Calculated properties

With r2SCAN+rVV10, we obtain for the etch step (*O)3Si(OCH3) + HCl(g) → (*O)3SiCl + CH3OH(g) (HCl replacing OCH3) on α-cristobalite SiO2(101) with 4.9 OCH3 per nm² (1.63 nm² cell) (remark: charges from the smooth valence density) a Bader charge on the reacting Si in the TS of 3.19 e, a Bader charge on the reacting O in the TS of -1.28 e, a Bader charge on the reacting Cl in the TS of -0.76 e and a Bader charge on the reacting H in the TS of 0.67 e.